Simulation summary

compound & system & functional & remark & mean bond distance of the stretching bonds [Å] \\
\hline
α-cristobalite SiO2(101) surface with 4.9 single silanol groups per nm² & band of the O-H stretch of OH bonded to Hf and Si (one mode per cell) at the reacting site after the step O-HfCl(OH)2* + H2O → O-Hf(OH)3* + HCl (earlier: HfCl4 binds at O-H and loses Cl as HCl, then H2O replaces the grafted group's Cl with OH, releasing HCl (twice)), slab model with a cell area of 1.6 nm² & rev-vdW-DF2 & the product may have lower forms & 0.979 \\